BaPtGeSi₂ (I4mm) by r2SCAN (remark: metallic, and in good metals electrons carry most of the heat) -> bulk over shear modulus 1.66, longitudinal sound speed 4.60 km/s, transverse sound speed 2.66 km/s, mean sound speed 2.95 km/s, Debye temperature 321 K, minimum lattice thermal conductivity 0.74 W/(m K)